r2SCAN+rVV10 gives Y4Te3Se (Cmmm) a states at the Fermi level of 0.41 per eV per atom.